Simulation summary

crystal; functional; remark; energy change of the surface reaction, each species adsorbed on its own [eV]
C₂H₆(ads) → C₂H₅(ads) + H(ads) on CoAl(110) with mixed Al/Co termination; r2SCAN+rVV10//rev-vdW-DF2; "not checked against measurements; the slab's lower magnetic state isn't used"; -0.51
reaction Ta((CH3)3CN)(N(CH3)2)3* + H* → Ta((CH3)3CN)(N(CH3)2)2* + HN(CH3)2* on Si-terminated TaSi2(10-12); optB88-vdW//rev-vdW-DF2; this method puts whole depositions too far uphill; -0.96